DFT results

MACE-MPA-0 (machine-learned potential) gives TiCoNi4Al8 in P2/m a frequency of the lowest Γ-point optical mode (negative values denote imaginary frequencies) of 102.0 cm^-1.
PET-MAD-S 1.6+D3(BJ) (machine-learned potential) predicts that C6H4ClBi3 in P-1 has a frequency of the lowest Γ-point optical mode (negative values denote imaginary frequencies) of 21.52 cm^-1.
r2SCAN+D3(BJ) predicts that monoclinic SnF4 (tin tetrafluoride) in C2/c (pressure: 2 GPa) has a frequency of the lowest Γ-point optical mode (negative values denote imaginary frequencies) of 123.4 cm^-1.
DFT-PBEsol gives Ca3HgO in Pm-3m a frequency of the lowest Γ-point optical mode (negative values denote imaginary frequencies) of 81.27 cm^-1.